Computed values

protolytic elimination of HBr from WBr5 + HCl to form WBr4Cl in the gas phase / ωB97X-D3(BJ) / W-Br distance (reacting bond in the first reactant): 2.39 Å / W-Br Mayer bond order (reacting bond in the first reactant): 1.20 / Hirshfeld charge on the W in the first reactant: 0.39 e / H-Cl distance (reacting bond in the second reactant): 1.28 Å / H-Cl Mayer bond order (reacting bond in the second reactant): 0.99
gas-phase silylation reaction WBr5 + SiHCl3 → W(SiCl3)Br4 + HBr / ωB97X-D3(BJ) / W-Br distance (reacting bond in the first reactant): 2.39 Å / W-Br Mayer bond order (reacting bond in the first reactant): 1.20 / Hirshfeld charge on the W in the first reactant: 0.39 e / H-Si distance (reacting bond in the second reactant): 1.47 Å / H-Si Mayer bond order (reacting bond in the second reactant): 0.94
homogeneous gas reaction in which WBr5 and BCl3 swap ligands to yield WBr4Cl and BBrCl2 / ωB97X-D3(BJ) / W-Br distance (reacting bond in the first reactant): 2.39 Å / W-Br Mayer bond order (reacting bond in the first reactant): 1.20 / Hirshfeld charge on the W in the first reactant: 0.39 e / B-Cl distance (reacting bond in the second reactant): 1.74 Å / B-Cl Mayer bond order (reacting bond in the second reactant): 1.33 / Hirshfeld charge on the B in the second reactant: 0.16 e